vacuum-separated HfO2 (111) slab containing 3 cation layers and constructed from the monoclinic structure (space group P21/c), 4 H2O adsorbed on each surface per 49 Å² cell
functional: r2SCAN+rVV10
remark: the same calculation in HSE06 missed its lab check; sensitive to the arrangement of H; the k-mesh can miss a band edge
ionisation energy (from the bulk band edge, mean of both faces): 6.28 eV

polar orthorhombic (Pca21) ZrO2 with Sr on 3.12% of the cation sites and compensating vacancies on 1.56% of the O sites, (111) film at -2% biaxial strain, one quasi-random Zr31SrO63 cell, uniform polarization reversal through the tetragonal structure
functional: HSE06 on r2SCAN+rVV10 geometries
remark: not checked against measurements
switching barrier: 35.7 meV per formula unit

a-SiO2 with an OH site density of 4.1 sites/nm², (cyclopentadienyl)tris(dimethylamido)hafnium adsorbed on a full inhibitor layer of butyl(dimethylamino)dimethylsilane (bound by SiMe2(nBu)(NMe2) + H* → SiC6H15* + C2H7N; 2.1 per nm²), supercell area of 1.45 nm²
functional: rev-vdW-DF2//r2SCAN+rVV10
remark: not checked against measurements; one patch of a glass that a learned potential made; the slab has a lower form
molecular adsorption energy (negative if bound): -0.71 eV

the reaction AlH3(N(CH3)3)(g) + MoO2Br2(g) → Mo(s) + 1/2 AlBr3(g) + 1/2 AlBr(g) + HCN(g) + 2 CO(g) + 11/2 H2(g)
functional: optB88-vdW//rev-vdW-DF2
remark: this method missed its lab check, putting depositions too far uphill
electronic reaction energy: 5.41 eV
reaction free energy with each gas at 1 bar (200 °C): -0.44 eV
reaction free energy with each gas at 1 bar (300 °C): -1.44 eV
reaction free energy with each gas at 1 bar (400 °C): -2.45 eV

4H-CSi, substitutional Ga on the C site, 4H, C(h) site, charge state +1, 2 unpaired electrons, free-carrier scattering neglected, directionally averaged
functional: PBEsol (partly with r2SCAN force constants) + T-matrix and Boltzmann transport
remark: the same calculation in r2SCAN missed its lab check on dopants that give free carriers; the defect's scattering is probably a little low; leaves out scattering by the defect's spin or reorientation; rough, as it's largely extrapolated to long waves; from a small supercell, whose images affect the defect strongly; sensitive to a small gap between the defect's levels
lattice thermal conductivity at 300 K (1e21 defects/cm³): 42.8 W/(m K)

aqueous half-reaction [VOCl2(OH)(H2O)2] + H⁺ + e⁻ ⇌ [VOCl2(H2O)3]
functional: LC-ωPBE-D3(BJ)/SMD//B3LYP-D4 with no outer waters
remark: the same calculation in ωB97M-V/SMD missed its lab check; the method's mean absolute error on like measurements is 0.44 V
standard reduction potential vs SHE: 1.53 V

thermal ALD of Mo3Si on Si-terminated Mo3Si(110) from MoBr4, then SiH3Cl, doses: 10 Pa for 2 s then 100 Pa for 10 s, with 5 s purges
functional: a mean-field microkinetic model on optB88-vdW//rev-vdW-DF2 (worse than guessing on published processes)
remark: this model missed its lab check; growth from the precursor alone may be false; some by-products' volatility is assumed; self-limited growth, off the film's composition
net Mo growth per cycle (100 °C): 5.9 atoms/nm²
net Si growth per cycle (100 °C): 12 atoms/nm²
net Mo growth per cycle (200 °C): 11 atoms/nm²
net Si growth per cycle (200 °C): 22 atoms/nm²

Si(100)-(2×1), with one H on each dimer atom, etch step (*Si)2(*SiH)SiH + HCl(g) → (*Si)2SiHCl + *SiH2 (HCl breaking the Si-Si dimer bond), 1.18 nm² cell
functional: rev-vdW-DF2//r2SCAN+rVV10
remark: not checked against measurements
adsorption energy before reaction (negative if bound): -0.12 eV
reaction energy (from the separated reactants to the product): -0.89 eV